LAK on r2SCAN+rVV10 geometries run on N-doped 2H-WSe₂ (P63/mmc) with 1% of Se sites substituted (3.2×10²⁰ cm⁻³), bulk layered structure, periodically repeated neutral impurities, r2SCAN+rVV10 lattice of the pure host, spin-orbit coupling not included (remark: not checked against measurements; its carriers are neither clearly free nor bound) finished: doping-induced conduction band edge shift (aligned at the host cores) = 0.033 eV, band-unfolding weight of the CBM state = 96 %, percentage contribution of nitrogen to the conduction band minimum (CBM) = 0.1 %, exchange splitting of the conduction band minimum (minority minus majority spin) = 0.012 eV
LAK on r2SCAN geometries run on β-Ga2O3 (C2/m) with I on 5.56% of the O sites (3.2×10²¹ cm⁻³), periodic array of neutral dopants, site beside 3 Ga (1 of them tetrahedral), at the undoped r2SCAN lattice, no spin-orbit coupling (remark: not checked against measurements) finished: doping-induced conduction band edge shift (aligned at the host cores) = 0.050 eV, band-unfolding weight of the CBM state = 84 %, percentage contribution of iodine to the conduction band minimum (CBM) = 2.3 %
TASK on r2SCAN+rVV10 geometries run on 2H-MoSe2 (P63/mmc) with Hf on 4.17% of the Mo sites (6.7×10²⁰ cm⁻³), bulk layered crystal, periodic array of neutral dopants, at the undoped r2SCAN+rVV10 lattice, no spin-orbit coupling (remark: not checked against measurements; its carriers are neither clearly free nor bound) finished: doping-induced conduction band edge shift (aligned at the host cores) = 0.038 eV, band-unfolding weight of the CBM state = 94 %, percentage contribution of hafnium to the conduction band minimum (CBM) = 0.2 %